Computed values

compound & space group & case & functional & remark & substitution energy [eV] \\
\hline
ordered Sn$_{0.3125}$Ge$_{0.6875}$ & Pmm2 & Ga-on-Sn substitution (site 1 of 3), 1 in 10 & DFT-r2SCAN & - & -0.06 \\
TaWN2 & Pmm2 & C substituting for N (next to 6 Ta), 1 in 12 & r²SCAN+D3(BJ) & doubtful: it includes the strain energy of another functional's geometry & 0.61 \\
Ga$_{2}$AlN$_{3}$ & P3m1 & Si-on-Ga substitution (site 2 of 2), 1 in 8 & MACE-MPA-0 (machine-learned potential) & - & -0.94 \\
Li$_{2}$AuP & P6$_{3}$/mmc & Cd-on-Li substitution, 1 in 16 & PET-OMat-S (machine-learned potential) & - & 1.63 \\
ordered HfS$_{0.5}$Se$_{0.5}$Te & P3m1 & N-on-S substitution, 1 in 4 & optB88-vdW & doubtful: it includes the strain energy of another functional's geometry & 0.67 \\
ZrBeSi & P63/mmc & In substituting for Si, 1 in 8 & PET-OMat-S (machine-learned potential) & - & 2.27 \\
NaGe3P3 & Pmc21 & Si substituting for P (site 1 of 3), 1 in 12 & DFT-PBEsol & doubtful: it includes the strain energy of another functional's geometry & 1.29 \\
In$_{3}$AsSb$_{2}$ & P3m1 & Pb-on-In substitution (next to 1 As and 3 Sb), 1 in 12 & DFT-PBEsol & - & 0.94 \\
Sn$_{3}$S$_{2}$Se$_{4}$ & P3m1 & Hf-on-Sn substitution (site 3 of 3), 1 in 12 & PET-OMat-S+D3(BJ) (machine-learned potential) & - & -2.42 \\
Ni4GeSi3 & R3 & Sb substituting for Ge, 1 in 4 & DFT-PBEsol & - & 1.61 \\
Li$_{11}$Mg & P-6m2 & Cu-on-Li substitution (site 4 of 6), 1 in 44 & DFT-PBE & doubtful: it includes the strain energy of another functional's geometry & 0.22 \\
BaSrTiSnO$_{6}$ & I-4 & Sb-on-Ti substitution, 1 in 4 & PW91 & doubtful: it includes the strain energy of another functional's geometry & 7.34 \\
Nb2WVO8 & P2/m & Se substituting for O (next to 2 Nb and 1 W), 1 in 16 & vdW-DF-cx & doubtful: it includes the strain energy of another functional's geometry & 5.75 \\
ordered WS$_{1.5}$Te$_{0.5}$ & P3m1 & Br-on-S substitution (site 3 of 3), 1 in 12 & r²SCAN+rVV10 & doubtful: it includes the strain energy of another functional's geometry & 1.81 \\
AuCuSn2 & R3 & Ag substituting for Au (site 1 of 3), 1 in 6 & DFT-PBEsol & - & 0.45 \\
ordered CdSe$_{0.75}$Te$_{0.25}$ & P4/mmm & Cl-on-Te substitution, 1 in 4 & DFT-r2SCAN & doubtful & -1.63 \\
ordered Hf$_{0.5}$Ti$_{0.5}$NiSn & Pmn2$_{1}$ & In-on-Sn substitution (next to 4 Hf, 4 Ni and 2 Ti), 1 in 8 & DFT (LDA) & doubtful: it includes the strain energy of another functional's geometry & 1.21 \\
CaGeSi & Cm & Zn substituting for Si, 1 in 12 & DFT-r2SCAN & doubtful: it includes the strain energy of another functional's geometry & 0.54 \\
GeSb$_{2}$SeTe$_{3}$ & - & I-on-Se substitution in a sheet, 1 in 4 & DFT-PBE & doubtful: it includes the strain energy of another functional's geometry & -0.10 \\
AuCu$_{3}$Sn$_{4}$ & P2/m & Al-on-Sn substitution (next to 2 Au and 4 Cu), 1 in 16 & PET-MAD-S 1.6 (machine-learned potential) & - & -0.04 \\
Ta$_{6}$SnPb & Pm-3 & Ga-on-Pb substitution, 1 in 4 & DFT-PBEsol & doubtful & -1.27 \\
Pt$_{3}$SSe$_{5}$ & - & Sb-on-S substitution in a sheet, 1 in 4 & DFT (LDA) & doubtful: it includes the strain energy of another functional's geometry & 1.41 \\
ordered InSe$_{0.5}$S$_{0.5}$ & R3m & Sb-on-S substitution (site 1 of 2), 1 in 8 & r²SCAN+rVV10 & doubtful: it includes the strain energy of another functional's geometry & 2.36 \\
GeSiO4 & Cmmm & Al substituting for Si, 1 in 4 & DFT-PBE & - & 0.66 \\